First-principles data

Sr<sub>2</sub>AgLiTe<sub>2</sub>F<sub>2</sub> (P-4m2); LDA; E<sub>f</sub>: -2.25 eV per atom
Al<sub>2</sub>Cr<sub>6</sub>O (P-3m1); PBEsol; E<sub>f</sub>: -0.22 eV per atom
Sr2ZnO2Cl2 (C2/m); HSE06+BSE; E<sub>b</sub>^exc of the direct-exciton ground state: 1.240 eV; spectral position of the lowest-energy bright exciton: 4.835 eV; refractive index at λ = 589 nm from the Bethe–Salpeter equation: 1.908
GeSe (Pmma); r2SCAN+rVV10; unit cell dimension a: 4.164 angstrom; unit-cell parameter b: 3.588 angstrom; unit-cell edge length c: 7.698 angstrom; calculated density: 4.378 g/cc; mean nearest-neighbour distance: 2.375 angstrom; minimum Ge–neighbor distance d<sub>min</sub>: 2.375 angstrom; vs experiment: GeSe (orthorhombic, Pnma): density 5.52 g/cm³
NiPd<sub>3</sub>Mn<sub>2</sub> (C2/m); PBEsol; average DOS within approximately ±0.2 eV of the Fermi level: 0.726 states/eV per atom; degree of spin polarisation around E<sub>F</sub>: -15.46 %; highest spin moment of any atom: 3.727 μB
C15 Zn<sub>2</sub>Zr; PBEsol; E<sub>f</sub>: -0.31 eV per atom; vs experiment: formation enthalpy -148 kJ/mol (298 K)
corundum-type Ta<sub>2</sub>Mg<sub>4</sub>O<sub>9</sub>, P-3c1 ordering, 50% unlike pairs; r2SCAN (remark: doubtful: it includes the strain energy of another functional's geometry); E<sub>f</sub>: -3.14 eV per atom
Pt<sub>2</sub>NbCd (P4/mmm); PBEsol; average DOS within approximately ±0.2 eV of the Fermi level: 0.408 states/eV per atom; ⟨v<sub>F</sub>⟩: 6.261 10⁵ m/s
Cu<sub>3</sub>AgRh<sub>2</sub> (P4/mmm); r2SCAN; magnetic moment: 0.28 μB/atom
Fe4PdMn4 (I4/mmm); SevenNet-l3i5 (machine-learned potential); E<sub>f</sub>: -0.01 eV per atom
Ag₂Ge₂Sm (I4/mmm, #139), biaxially strained by -1% in the (001) plane; mTASK; magnetic moment: 1.14 μB/atom
FeScC<sub>2</sub> (Amm2); PBEsol+DMFT; largest screened d-shell local moment in the paramagnetic phase: 0.506 μB; maximum equal-time d-shell moment: 1.783 μB; QP mass enhancement: 1.533